FeRbSe2 [C2/c], calculated at 300 K; r2SCAN+rVV10; κL along a in a single 100 nm grain: 0.83 W/(m·K); lattice thermal conductivity along the b axis within a single 100 nm grain: 0.48 W/(m·K); single-grain lattice thermal conductivity κl (c axis, 100 nm grain): 2.3 W/(m·K)
CaNiH3BP2O10 [C2/c]; r2SCAN+U; nearest-neighbour bond length d(H–O): 0.97 Å; nearest-neighbour bond length d(B–O): 1.45 Å; nearest-neighbour bond length d(P–O): 1.51 Å; nearest-neighbour bond length d(Ni–O): 2.03 Å; nearest-neighbour bond length d(Ca–O): 2.41 Å